Cd₂ZnCuGe₂O₈ in Pm
functional: GGA-PBEsol
mean electron mass: 3.22 m_e

In₃Al₂GaSe₆, two-dimensional structure
functional: revTPSS
remark: doubtful
mean electron mass: 0.64 m_e

Hf₂TiSi₃O₁₂ in P2
functional: GGA-PBE
mean electron mass: 2.58 m_e

rhombohedral antimony telluride in R3̄m, two-dimensional structure, layer number N = 1
functional: LDA
mean electron mass: 0.09 m_e

ordered W₀.₂₅Mo₀.₇₅S₂ in Cm
functional: r²SCAN+D3(BJ)
mean electron mass: 0.73 m_e

CrSiTe3 in R-3, sheet, 1 layer
functional: PBE+D3(BJ)
mean electron mass: 0.59 m_e

BiSb3S3Te3 in Cm, sheet, 2 layers
functional: PBE+D3(BJ)
remark: doubtful: the gap is so narrow that the bands may be inverted
mean electron mass: 0.13 m_e

Ag₃PS₃ in R3c
functional: GGA-PBEsol
mean electron mass: 0.44 m_e

Na₄TlCl₄Br in R3̄m
functional: GGA-PBEsol
mean electron mass: 1.05 m_e

B12P6As3BiSb2 in Pm
functional: r²SCAN
mean electron mass: 0.30 m_e

Hf₅ZrNi₃Pt₃Ge₆ in Pmm2
functional: r²SCAN
mean electron mass: 0.61 m_e

Sb₂SeTe₂ in R3m, two-dimensional structure, layer count 2
functional: r²SCAN+D3(BJ)
mean electron mass: 0.13 m_e

CdHgZnTe₃ in Imm2
functional: GLLB-SC
mean electron mass: 0.04 m_e

SrPbBa₂Ti₄O₁₂ in I4/mmm
functional: PBE+U
remark: doubtful
mean electron mass: 0.66 m_e

ordered W₀.₅Mo₀.₅S₂ in Pmmn, two-dimensional structure, layer number N = 1
functional: r²SCAN+D3(BJ)
mean electron mass: 0.38 m_e

SnSi₅ in I4̄m2
functional: rSCAN
mean electron mass: 0.29 m_e

ordered Hf₀.₂₅Ti₀.₇₅O₂ in I4̄2m
functional: GGA-PBEsol
remark: doubtful
mean electron mass: 1.15 m_e

Ba₄Zr₂HfPbO₁₂ in I4/mmm
functional: r²SCAN
remark: doubtful
mean electron mass: 0.62 m_e

Al₆As₄SbP in C222
functional: PBEsol+D3(BJ)
remark: doubtful
mean electron mass: 0.23 m_e

Y₆Sc₄InGaN₁₂ in C2/m
functional: rev-vdW-DF2
mean electron mass: 0.26 m_e

HfSSe in C2/m
functional: LDA
mean electron mass: 0.44 m_e

lead iodide (PbI₂) in Cmce, two-dimensional structure, layer number N = 1
functional: rev-vdW-DF2
mean electron mass: 0.26 m_e

ordered Al₀.₂₅In₀.₂₅Ga₀.₅P₀.₇₅As₀.₂₅ in Pm
functional: revPBE+D3(BJ)
mean electron mass: 0.23 m_e

W₂MoS₅Se in Cm, two-dimensional structure, layer number N = 1
functional: LDA
mean electron mass: 0.39 m_e